At the PBEsol level, the (001) surface of Ni4Al [Imma] (5.9 Å film) shows an E_vac − E_F of 4.47 eV.

At the BEEF-vdW level, a 2D form of TaCoTe₂ (tantalum cobalt telluride) [P2₁/c, No. 14] (2 layers) shows an E_vac − E_F of 4.62 eV.

According to PBEsol, the (101) surface of Mg₅PdAg₄ intermetallic [P4/mmm, No. 123] (12.7 Å film) has an E_vac − E_F of 3.78 eV.

According to HISS, the (100) surface of MnFe₂Ni intermetallic [I4/mmm, No. 139] (3.5 Å film) has an E_vac − E_F of 3.64 eV.

At the PBEsol level, the (0001) surface of Fe₄CoGa₂ intermetallic [R3̄m, No. 166] (5.8 Å film) shows an E_vac − E_F of 4.04 eV.

At the HSE06 level, the (001) surface of Ti₂Pt₃ intermetallic [Cmcm, No. 63] (4.6 Å film) shows an E_vac − E_F of 4.51 eV.

According to MS0, a thin film exposing the (001) face of yttrium hypocarbide (Y₂C) (about 8 Å thick, with Lu for the outermost Y) has an E_vac − E_F of 2.85 eV.

According to HSE06, the (101̄0) surface of Sc₂MnRh₃ intermetallic [P3̄m1, No. 164] (11.5 Å film) has an E_vac − E_F of 3.48 eV.